First-principles data

| compound | space group | method | states at Fermi level with spin-orbit coupling [per eV per atom] |
|---|---|---|---|
| hexagonal PaFeCoH<sub>6</sub> | P-6m2 | r²SCAN | 0.35 |
| Ba2RuPtP | P4/nmm | r²SCAN+rVV10 | 0.43 |